DFT results

| Crystal | Symmetry | System | Functional | Result |
|---|---|---|---|---|
| β-titanium | - | - | RPBE | density of electronic states g(E) within roughly 0.2 eV on either side of the Fermi level 2.436 states/eV per atom; average band velocity magnitude at E<sub>F</sub> 2.827 10⁵ m/s |
| ordered GaP<sub>0.4</sub>As<sub>0.2</sub>Sb<sub>0.4</sub> | Cm | -1.5% [001] uniaxial strain | SevenNet-0 (machine-learned potential) | average volume per atom 24.3 Å³/atom |